When a free-standing (100) film of 6 cation layers cut from cubic (Fm-3m) ZrO2 (with 2 H2O taken up on each face per 26 Å² cell) is calculated with HSE06 on r²SCAN+rVV10 geometries (remark: not checked against measurements; the film left that phase as it relaxed, and what it became depends on the search; sensitive to the arrangement of H; the k-mesh can miss a band edge), the IP (surface with the higher vacuum level) is 6.68 eV, the IP (surface with the lower vacuum level) is 6.64 eV, the electron affinity χ on the side with the higher vacuum level is 1.04 eV, the electron affinity E_ea of the termination with the lower vacuum energy is 1.00 eV and the calculated band gap (counting any surface states) is 5.6 eV.
When one P atom captured by the Zr monovacancy in N1 Zr1 in Fm-3m (P coordination: 1 N, incl. E_f(V_Zr) vs. elemental Zr, P source: P2 gas) is calculated with DFT (r2SCAN) (remark: not checked against measurements), the dissolution energy neglecting zero-point vibrations is 4.65 eV and the solution energy E_sol including zero-point energy is 4.69 eV.
When an O atom (bonded to 1 In and 2 Ga; 2.88 Å from the defect) at an O vacancy holding one H (charge -1; as H on metal; the missing O was bonded to 1 In, 1 Ga and 1 Zn; nearest metals Ga at 1.5 Å, In at 1.8 Å, Zn at 2.1 Å, In at 3.6 Å and In at 3.6 Å) in amorphous indium gallium zinc oxide with an atomic ratio of In:Ga:Zn = 2:1:1 is calculated with DFT (r2SCAN) (remark: not checked against measurements; a learned potential made the glass; it may ionize in a larger cell; metals trap two of the electrons, and in HSE06 such forms are almost never as stable as charge +1; without the cell's charged background, about 0.2 eV higher per unit of positive charge; with the core hole its sign may differ), the initial-state chemical shift of the O 1s binding energy from its mean in the defect-free film is 0.08 eV and the O 1s binding energy shift without final-state effects, relative to the same atom in the absence of the defect is -0.22 eV.
We ran transition-state theory with Eckart tunneling on r²SCAN-D4//ωB97X-D3(BJ) on the homogeneous gas-phase protolytic reaction between BBr3 and PH3 producing BBr2PH2 and HBr (remark: the same calculation in ωB97M-V missed its lab check on rates) and found that its base-10 logarithm of the limiting high-pressure rate constant k_∞ in cm³ molecule⁻¹ s⁻¹ at 100 °C is -25.0, its base-10 logarithm of the limiting high-pressure rate constant k_∞ in cm³ molecule⁻¹ s⁻¹ at 200 °C is -22.5, its base-10 logarithm of the limiting high-pressure rate constant k_∞ in cm³ molecule⁻¹ s⁻¹ at 300 °C is -20.8 and its base-10 logarithm of the limiting high-pressure rate constant k_∞ in cm³ molecule⁻¹ s⁻¹ at 400 °C is -19.5.